Computed values

Compound	Symmetry	System	Theory	Remark	Result
amorphous InGaZnO4 (cooled at 3 K/ps)	-	Ga atom (bonded to 4 O; 2.99 Å from the defect) at an O vacancy holding one H (charge -1; as H on metal; the missing O was bonded to 2 Ga and 1 Zn; nearest metals Ga at 1.6 Å, Zn at 1.7 Å, Ga at 2.1 Å, Ga at 3.1 Å and Zn at 3.5 Å)	LAK on r2SCAN geometries	such values missed their lab check; a learned potential made the glass; it may ionize in a larger cell; metals trap two of the electrons, and in HSE06 such forms are almost never as stable as charge +1	⁷¹Ga quadrupolar coupling constant C_Q -14.4 MHz
cyclo[C(CHCH₂)CHCHCHCH]* on Ru(101̄1)	-	-	optB88-vdW//rev-vdW-DF2	the same calculation in rev-vdW-DF2 missed its lab check	E_f (vs. CH₄(g), H₂(g)) 4.71 eV
clean (110) surface of tungsten	-	MoF6 adsorbed on a full inhibitor layer of 3-hexyne (bound by hexyne → C6H9* + ½ H2; 3.4 per nm²), 1.48 nm² of surface per supercell	rev-vdW-DF2//r2SCAN+rVV10	not checked against measurements; the adsorbed precursor is ionized, so this holds only at about one per cell	molecular ΔE_ads (negative for binding) -1.10 eV
fluorinated monoclinic HfO₂(1̄11) surface at a F coverage of 18.3 nm⁻²	-	ligand transfer F* + BCl3 → Cl* + BFCl2, which hands Cl to a top Hf atom (originally bonded to 5 F and 3 O), periodic surface cell, 1.31 nm² in area	r2SCAN+rVV10	a surface atom is also pulled from its site; the product has a lower form; the starting site has a lower form; the surface is metastable, as it has a lower form	zero-point correction to ΔE_r, non-interacting reactants to non-interacting products 0.01 eV
silanol-terminated SiO₂ (α-cristobalite, (101) face) with 4.9 single ≡Si–OH sites per nm²	-	Cl atom (in Cl2HHf; bonded to Hf; one of 2 alike) of the adsorbed product of the step O-HfCl3* + H2 → O-HfHCl2* + HCl (earlier: HfCl4 binds at O-H and loses Cl as HCl), coverage 0.61 × 10¹⁴ cm⁻²	r2SCAN on r2SCAN+rVV10 geometries	the product may have lower forms	Cl Bader charge (ground state) -0.61 e; QTAIM charge of Cl in the presence of the core hole, including the hole's charge 0.12 e; adsorbate Bader electron gain in the core-hole state (overstates charge transfer) 0.16; range of initial-state Cl 2p3/2 core-level shifts among like atoms (max − min) 0.24 eV
pristine molybdenum (110) substrate	-	surface Mo atom (bonded to 10 Mo, and to C and Al of the adsorbate; 0.1 Å above the adsorbate-free surface's top heavy atom; one of 3 alike) beside intact adsorbed AlMe3, coverage 0.89 × 10¹⁴ cm⁻²	r2SCAN+rVV10	at best metastable, as a reacted form is lower	shortest Mo–Mo bond length 2.70 Å; largest bond length d(Mo–Mo) 3.24 Å; Mo–C bond length to the adsorbate 2.64 Å; Mo–Al bond length to the adsorbate 2.72 Å
wurtzite GaN with Mg on 8.33% of the cation sites and Ge on 8.33% of the cation sites	-	stress-free, one quasi-random Ga40Mg4Ge4N48 cell	r2SCAN	not checked against measurements	clamped static relative permittivity perpendicular to the c axis 9.68; static relative permittivity ε_r along c at constant strain 10.75
Si	-	gallium–carbon complex (Ga(Si)–Cᵢ), total spin moment of 0 μB in the +1 charge state and 1 μB in the 0 charge state, with a metastable structure in the +1 charge state	HSE06	one charge would lose its carrier to a band	(0/1+) CTL above the VBM -0.07 eV; (0/1+) CTL below the CBM 1.21 eV
Si₃N₄	P6₃/m	structure type β-Si₃N₄, shear loading on (011̄0) parallel to [21̄1̄0], other σ_ij = 0	RPBE	the same calculation in r2SCAN missed its lab check	ideal shear strength (first maximum of the true stress) 19.0 GPa
layered hexagonal AlN alloyed with In (16.7% of the cation sublattice), flat layers imposed	-	lattice-matched in plane to wurtzite (0001), biaxially strained by +3%, one SQS supercell (Al₄₀In₈N₄₈)	r2SCAN	not checked against measurements	energy relative to the wurtzite film 309.0 meV per formula unit
gaseous Ru(CH3O)(OH)F4	-	-	ωB97X-D3(BJ)	spin-contaminated	electric dipole magnitude 3.45 D